Q: What does r2SCAN+rVV10 give for a neutral tellurium vacancy defect (Vac(Te)) (site 5 of 5) in ordered W0.25Mo0.75Se0.75Te1.25 (space group P1) (24 atoms per supercell)?
A: The mean outward shift of the defect site's first shell of neighbours is -0.067 Å and the largest shift of a host atom is 0.113 Å.

Task: estimate the DFT-PBEsol result for neutral aluminum on the antimony site (Al(Sb)) (next to 3 Al and 1 Ga) in ordered Ga0.2Al0.8P0.2Sb0.8 (space group Cm) (30 atoms per supercell).
Answer: mean outward shift of the defect site's first shell of neighbours -0.083 Å and largest shift of a host atom 0.162 Å

Q: What does DFT-r2SCAN give for a neutral vanadium vacancy defect (Va(V)) in intermetallic TaVMoRu (space group P4mm) (32 atoms per supercell)?
A: The mean outward shift of the defect site's first shell of neighbours is 0.007 Å and the largest shift of a host atom is 0.081 Å.

Task: estimate the DFT-r2SCAN result for a neutral O vacancy (site 1 of 2) in CdO (space group Pmmn) (24-atom cell).
Answer: mean outward shift of the defect site's first shell of neighbours -0.192 Å and largest shift of a host atom 0.224 Å